Calculated properties

crystal, symmetry, functional, remark, ΔE_f [eV/atom]
ZnFeSe2, P-4m2, rVV10, not the ground state, -0.17
Ga2B6N5P3, P3m1, PET-OMat-S (machine-learned potential), -, -0.29